HSE06 on r2SCAN geometries run on amorphous InGaZnO4 of low density (4.75 g/cm³), O atom (bonded to 2 In and 1 Ga at 1.84 to 2.12 Å), defect-free, quenched sample 5 (remark: such values missed their lab check; a learned potential made the glass) finished: ¹⁷O quadrupolar coupling constant C_Q = 5.42 MHz
r2SCAN with semicore states run on a-InGaZnO (In:Ga:Zn = 1:2:1), O atom (bonded to 2 In, 1 Ga and 1 Zn at 1.86 to 2.26 Å), quenched structure 1, no defects (remark: such values missed their lab check; a learned potential made the glass) finished: ¹⁷O quadrupolar coupling constant C_Q = -1.73 MHz
HSE06 on r2SCAN geometries run on a-InGaZnO (In:Ga:Zn = 3:1:1), O atom (bonded to 2 In and 1 Ga; 3.73 Å from the defect) at an O vacancy holding one H (charge -1; as H on metal; the missing O was bonded to 3 In and 1 Ga; nearest metals Ga at 1.4 Å, In at 2.0 Å, In at 2.5 Å, In at 3.6 Å and Ga at 3.9 Å) (remark: such values missed their lab check; a learned potential made the glass; metals trap two of the electrons, and in HSE06 such forms are almost never as stable as charge +1) finished: ¹⁷O quadrupolar coupling constant C_Q = 5.59 MHz
HSE06 on r2SCAN geometries run on amorphous In-Ga-Zn oxide (In:Ga:Zn = 4:2:3), O atom (bonded to 4 In at 2.13 to 2.39 Å), defect-free, quenched sample 3 (remark: such values missed their lab check; a learned potential made the glass) finished: ¹⁷O quadrupolar coupling constant C_Q = 3.36 MHz
HSE06 on r2SCAN geometries run on amorphous In-Ga-O with In:Ga = 2:1, O atom (bonded to 2 In and 1 Ga; 3.61 Å from the defect) at interstitial H (charge -1; as H on metal; nearest metals Ga at 1.8 Å, In at 1.8 Å, In at 2.9 Å, Ga at 3.0 Å and Ga at 3.3 Å) (remark: such values missed their lab check; a learned potential made the glass; usually not the lowest form at this charge) finished: ¹⁷O quadrupolar coupling constant C_Q = 4.78 MHz